TASK gives O-site C with added H close to the a-HfO2/a-InGaZnO4 interface (6.7 Å into the amorphous InGaZnO4 from interface 1) (remark: one site in one model; a metastable level in HSE06; the glass itself may hold the carrier; the passivant doesn't stay bonded at the defect; includes a wider rearrangement of the stack; an unsure charge correction; its depth differs with its charge; the same calculation in HSE06 missed its lab check) a transition level above valence band of amorphous InGaZnO4 (+4/+3) of 0.48 eV and a transition level above valence band of amorphous InGaZnO4 (+3/+2) of 1.84 eV.
hybrid DFT (HSE06) predicts that indium on the silicon site near the interface of a-SiO2 on a-InGaZnO4 (0.3 Å into the amorphous SiO2 from interface 2, at a site bonded to 4 O) (remark: one site in one model; involves a charge at which the stack's own anions bond to each other; this method missed its lab check) has a transition level above valence band of amorphous InGaZnO4 (+1/0) of 0.45 eV, a transition level below conduction band of amorphous InGaZnO4 (+1/0) of 2.18 eV, a transition level above valence band of amorphous SiO2 (+1/0) of 1.59 eV and a transition level below conduction band of amorphous SiO2 (+1/0) of 5.88 eV.
hybrid DFT (HSE06) predicts that nitrogen on the oxygen site near the interface of a-Al2O3 on a-InGaZnO4 (2.7 Å into the amorphous InGaZnO4 from interface 2, at a site bonded to 1 Ga + 2 In + 1 Zn) (remark: one site in one model; the defect moves or rebonds away from this site; not converged with the cell's size; an unsure charge correction; this method missed its lab check) has a transition level above valence band of amorphous InGaZnO4 (+5/+4) of 1.34 eV, a transition level below conduction band of amorphous InGaZnO4 (+5/+4) of 1.29 eV, a transition level above valence band of amorphous Al2O3 (+5/+4) of 1.23 eV and a transition level below conduction band of amorphous Al2O3 (+5/+4) of 4.20 eV.